Calculated properties

ordered GaTe$_{0.375}$Se$_{0.625}$ in Cm; r2SCAN+rVV10; m$_e$*: 0.15 mₑ
AuAlS$_2$ in P2/c; DFT-r2SCAN; m$_e$*: 0.29 mₑ